Calculated properties

At the DFT (r2SCAN) level, Eu on GaN(0001) shows an interface energy of 0.48 J/m².
According to DFT (r2SCAN), ZrOs in contact with 3C-SiC(100) has an interface energy of 1.65 J/m².
At the DFT (r2SCAN) level, YGe on 6H-SiC(0001) shows an interface energy of 1.69 J/m².
According to DFT (r2SCAN), VSi2 on 3C-SiC(001) has an interface energy of 2.93 J/m².
At the DFT (r2SCAN) level, Y3Si5 in contact with Si(100), with segregated Mo shows an interface energy of 1.05 J/m².
At the DFT (r2SCAN) level, ScIn3 in contact with AlGaN2(000-1) shows an interface energy of 0.38 J/m².
At the DFT (r2SCAN) level, Ta in contact with AlN(10-10) shows an interface energy of 2.08 J/m².
According to DFT (r2SCAN), LaNi3 in contact with GaN(000-1) has an interface energy of 1.07 J/m².
At the DFT (r2SCAN) level, Y5Si3 in contact with 4H-SiC(000-1) shows an interface energy of 1.48 J/m².
According to DFT (r2SCAN), Cd in contact with GaAs(110) has an interface energy of 0.65 J/m².
At the DFT (r2SCAN) level, CoAl in contact with Si(110) shows an interface energy of 0.74 J/m².
According to DFT (r2SCAN), CaPb3 on Ge(110) has an interface energy of 0.34 J/m².
According to DFT (r2SCAN), VGe2 in contact with BP(001) has an interface energy of 1.56 J/m².
At the DFT (r2SCAN) level, TaRh3 in contact with Si(111) shows an interface energy of -1.37 J/m².
At the DFT (r2SCAN) level, Ru in contact with InGaAs2(001) shows an interface energy of 1.26 J/m².
According to DFT (r2SCAN), α-FeSi2 in contact with InGaP2(001) has an interface energy of 1.68 J/m².
At the DFT (r2SCAN) level, NiGa in contact with 3C-SiC(100) shows an interface energy of 1.11 J/m².
According to DFT (r2SCAN), Zr2Ni in contact with AlN(0001) has an interface energy of 1.53 J/m².
According to DFT (r2SCAN), LaGe in contact with Cd2SeTe(110) has an interface energy of -0.88 J/m².
At the DFT (r2SCAN) level, Hf2Si on Si(110), with segregated Al shows an interface energy of 0.94 J/m².
At the DFT (r2SCAN) level, Ta on c-BN(001) shows an interface energy of 3.13 J/m².
At the DFT (r2SCAN) level, C49-TiSi2 in contact with 6H-SiC(0001) shows an interface energy of 1.53 J/m².
According to DFT (r2SCAN), Pd on ZnO(10-10) has an interface energy of 1.45 J/m².
At the DFT (r2SCAN) level, PtSi in contact with Si(111), with segregated La shows an interface energy of 0.23 J/m².
According to DFT (r2SCAN), Nb3Rh in contact with CdS(10-10) has an interface energy of 0.25 J/m².
According to DFT (r2SCAN), Cd in contact with BP(110) has an interface energy of 1.52 J/m².
At the DFT (r2SCAN) level, YPd3 in contact with InAlAs2(001) shows an interface energy of 0.43 J/m².
According to DFT (r2SCAN), ZrPt3 in contact with Ge(100) has an interface energy of 0.63 J/m².
At the DFT (r2SCAN) level, VPt in contact with Si(111) shows an interface energy of 0.33 J/m².
According to DFT (r2SCAN), WC in contact with InP(100) has an interface energy of 2.18 J/m².
At the DFT (r2SCAN) level, WC on 3C-SiC(110) shows an interface energy of 3.08 J/m².
According to DFT (r2SCAN), Mo3Si in contact with Si(100), with segregated F has an interface energy of 0.52 J/m².